Calculated properties

| crystal | symmetry | case | theory | remark | result |
|---|---|---|---|---|---|
| Pt₃Sr | R3̄m, no. 166 | neutral Pt-site vacancy (site 1 of 3), supercell of 36 atoms | HSE | - | density of states within about 0.4 eV of the Fermi level 0.457 states/eV per atom |
| Ta2Nb2AsP7 | P1 | - | r²SCAN | - | formation energy -0.73 eV/atom |
| ordered Hf₀.₅Ti₀.₅Se₂ (110) | Imma, no. 74 | 12.9 Å slab | r²SCAN | - | mean distance to the nearest neighbour 2.529 Å; distance between the film's outermost nuclei 11.06 Å; shortest distance between two atoms 2.422 Å |
| Mg₄Pt₂Y (001) | P4₂/mnm, no. 136 | 4.4 Å slab | r²SCAN | - | work function 3.60 eV |
| Au₅Sb₂Sn₂ (010) | C2/m, no. 12 | 4.4 Å slab | r²SCAN | doubtful: the cells may differ in a second way, such as a distortion that only some of them made, so their differences needn't come from the stated change | work function 4.71 eV |
| Ag₂F₈Rh (001) | C2/m, no. 12 | 8.7 Å slab | HSE | doubtful: it includes the strain energy of another functional's geometry | surface energy 0.00 J/m2 |
| AuPt₅ | P4/mmm, no. 123 | Ga dopant on a Pt site (site 3 of 3), substitution level 1/20 | HSE | - | substitution energy -2.35 eV |
| Ca4BiTe2I | I4/mmm | - | PET-MAD-S 1.6 (machine-learned potential) | - | elastic constant C44 17.07 GPa; Poisson's ratio (Hill average) 0.236; longitudinal speed of sound in a polycrystal 3.768 km/s; transverse speed of sound in a polycrystal 2.215 km/s; elastic Debye temperature 226.7 K |